First-principles data

SevenNet-l3i5 (machine-learned potential) run on ordered In0.5Ga0.5Sb0.5As0.5 (space group Pm, no. 6) finished: formation energy per atom = -0.2 eV per atom
PBEsol run on Ba2InO3F (space group P4/nmm) finished: formation energy per atom = -2.6 eV per atom
MS0 run on CdSnTeO6 (space group P312, no. 149) finished: formation energy per atom = -1.4 eV per atom
r²SCAN run on Ti2PdAgAl2 (space group P-6m2) finished: formation energy per atom = -0.4 eV per atom
LDA run on LaZnGa3 (space group I-4m2, no. 119) finished: formation energy per atom = -0.6 eV per atom
PET-OMAD-S (machine-learned potential) run on Y3ScAs3S (space group Amm2, no. 38) finished: formation energy per atom = -1.7 eV per atom
AM05 run on Sr2YLuAg2Se6 (space group Cm) (remark: doubtful: it includes the strain energy of another functional's geometry) finished: formation energy per atom = -1.5 eV per atom
r²SCAN+D3(BJ) run on Li2Bi2O2SSe (space group P4mm) finished: formation energy per atom = -1.3 eV per atom
SCAN+rVV10 run on Mg6Ir2Au (space group P-3m1, no. 164) finished: formation energy per atom = -0.4 eV per atom
HSE06 run on TiPtCu (space group P4/nmm, no. 129) finished: formation energy per atom = -0.7 eV per atom
PBEsol+SOC run on ZrIn2Ga (space group I4/mmm, no. 139) (remark: doubtful: it includes the strain energy of another functional's geometry) finished: formation energy per atom = -0.4 eV per atom
rMS-RPBEl run on ordered Mg0.25Zn0.75S0.75Te0.25 (space group Amm2, no. 38) finished: formation energy per atom = -0.8 eV per atom